Simulation summary

Within DFT-LDA, polar orthorhombic (Pca21) HfO2 with Y on 3.12% of the cation sites and Ta on 3.12% of the cation sites (stress-free, one quasi-random Hf30YTaO64 cell, single domain, axis 1 the long one and 3 along the polarization as counted from fluorite) (remark: not checked against measurements) is found to have a C44 of 95 GPa, a C55 of 100 GPa and a C66 of 142 GPa.
Within DFT (PBEsol), Pca2_1 ZrO2:(Y,Ge) with 12.5% Y and 6.25% Ge on the cation sublattice and 3.12% charge-compensating V_O on the O sublattice (stress-free, one quasi-random Zr26Y4Ge2O62 cell, single domain, axis 1 the long one and 3 along the polarization as counted from fluorite) (remark: not checked against measurements) is found to have a C44 of 52 GPa, a C55 of 57 GPa and a C66 of 83 GPa.
Mn-doped polar orthorhombic ZrO2 (Pca2₁) with Mn on 9.38% of cation sites and charge-compensating vacancies on 4.69% of O sites (stress-free, one quasi-random Zr29Mn3O61 cell, single domain, axis 1 the long one and 3 along the polarization as counted from fluorite) was studied in hybrid DFT (HSE06) (remark: not checked against measurements; a more distorted form of the stress-free polar phase is lower), where its C44 equals 65 GPa, its C55 equals 64 GPa and its C66 equals 81 GPa.
Within DFT-LDA, polar orthorhombic (Pca21) HfO2 with In on 18.8% of the cation sites and compensating vacancies on 4.69% of the O sites (stress-free, one quasi-random Hf26In6O61 cell, single domain, axis 1 the long one and 3 along the polarization as counted from fluorite) (remark: not checked against measurements; the polar phase is strongly distorted) is found to have a C44 of 59 GPa, a C55 of 54 GPa and a C66 of 91 GPa.
Sr-doped polar orthorhombic ZrO2 (Pca2₁) with Sr on 3.12% of cation sites and charge-compensating vacancies on 1.56% of O sites ((001) film at -2% biaxial strain, one quasi-random Zr31SrO63 cell, single domain, axis 1 the long one and 3 along the polarization as counted from fluorite) was studied in DFT-LDA (remark: not checked against measurements), where its C44 equals 86 GPa, its C55 equals 93 GPa and its C66 equals 130 GPa.
Within r2SCAN+rVV10, Gd-doped polar orthorhombic HfO2 (Pca2₁) with Gd on 12.5% of cation sites and charge-compensating vacancies on 3.12% of O sites ((001) film at -2% biaxial strain, one quasi-random Hf28Gd4O62 cell, single domain, axis 1 the long one and 3 along the polarization as counted from fluorite) (remark: not checked against measurements) is found to have a C44 of 82 GPa, a C55 of 78 GPa and a C66 of 116 GPa.
Pca2₁ Hf0.5Zr0.5O2 ((101) film at +2% biaxial strain, one quasi-random Hf16Zr16O64 cell, single domain, axis 1 the long one and 3 along the polarization as counted from fluorite) was studied in r2SCAN+rVV10 (remark: not checked against measurements), where its C44 equals 84 GPa, its C55 equals 75 GPa and its C66 equals 116 GPa.
Within DFT (PBEsol), Gd-doped polar orthorhombic Hf0.5Zr0.5O2 (Pca2₁) with Gd on 12.5% of cation sites and charge-compensating vacancies on 3.12% of O sites ((001) film at 0% biaxial strain, one quasi-random Hf14Zr14Gd4O62 cell, single domain, axis 1 the long one and 3 along the polarization as counted from fluorite) (remark: not checked against measurements) is found to have a C44 of 71 GPa, a C55 of 58 GPa and a C66 of 94 GPa.
ZrO2 in the polar orthorhombic Pca2_1 structure doped with Ge at 3.12% of cation sites and containing uncompensated O vacancies at 3.12% of O sites (stress-free, one quasi-random Zr31GeO62 cell, single domain, axis 1 the long one and 3 along the polarization as counted from fluorite) was studied in r2SCAN+rVV10 (remark: not checked against measurements), where its C44 equals 82 GPa, its C55 equals 82 GPa and its C66 equals 111 GPa.
Within DFT-LDA, Pr-doped polar orthorhombic ZrO2 (Pca2₁) with Pr on 6.25% of cation sites and charge-compensating vacancies on 1.56% of O sites (stress-free, one quasi-random Zr30Pr2O63 cell, single domain, axis 1 the long one and 3 along the polarization as counted from fluorite) (remark: not checked against measurements) is found to have a C44 of 81 GPa, a C55 of 80 GPa and a C66 of 111 GPa.
Within r2SCAN+rVV10, Pca2_1 Hf0.5Zr0.5O2:(Gd,Ti) with 12.5% Gd and 6.25% Ti on the cation sublattice and 3.12% charge-compensating V_O on the O sublattice (stress-free, one quasi-random Hf13Zr13Gd4Ti2O62 cell, single domain, axis 1 the long one and 3 along the polarization as counted from fluorite) (remark: not checked against measurements; the polar phase is strongly distorted) is found to have a C44 of 74 GPa, a C55 of 66 GPa and a C66 of 85 GPa.
Within DFT (PBEsol), Al-doped polar orthorhombic Hf0.5Zr0.5O2 (Pca2₁) with Al on 6.25% of cation sites and charge-compensating vacancies on 1.56% of O sites ((111) film at 0% biaxial strain, one quasi-random Hf15Zr15Al2O63 cell, single domain, axis 1 the long one and 3 along the polarization as counted from fluorite) (remark: not checked against measurements) is found to have a C44 of 65 GPa, a C55 of 53 GPa and a C66 of 97 GPa.
Within DFT (r2SCAN), polar o-ZrO2 with 6.25% of the cations replaced by Te (stress-free, one quasi-random Zr30Te2O64 cell, single domain, axis 1 the long one and 3 along the polarization as counted from fluorite) (remark: not checked against measurements) is found to have a C44 of 85 GPa, a C55 of 83 GPa and a C66 of 112 GPa.
polar orthorhombic (Pca21) ZrO2 with Al on 3.12% of the cation sites and Ta on 3.12% of the cation sites (stress-free, one quasi-random Zr30AlTaO64 cell, single domain, axis 1 the long one and 3 along the polarization as counted from fluorite) was studied in hybrid DFT (HSE06) (remark: not checked against measurements), where its C44 equals 86 GPa, its C55 equals 74 GPa and its C66 equals 113 GPa.
polar orthorhombic (Pca21) Hf0.5Zr0.5O2 with Ga on 6.25% of the cation sites and compensating vacancies on 1.56% of the O sites ((001) film at +2% biaxial strain, one quasi-random Hf15Zr15Ga2O63 cell, single domain, axis 1 the long one and 3 along the polarization as counted from fluorite) was studied in DFT (PBEsol) (remark: not checked against measurements), where its C44 equals 69 GPa, its C55 equals 45 GPa and its C66 equals 80 GPa.
polar orthorhombic (Pca21) ZrO2 with Al on 6.25% of the cation sites, Ce on 3.12% of the cation sites and compensating vacancies on 1.56% of the O sites (stress-free, one quasi-random Zr29Al2CeO63 cell, single domain, axis 1 the long one and 3 along the polarization as counted from fluorite) was studied in DFT (r2SCAN) (remark: not checked against measurements), where its C44 equals 76 GPa, its C55 equals 58 GPa and its C66 equals 97 GPa.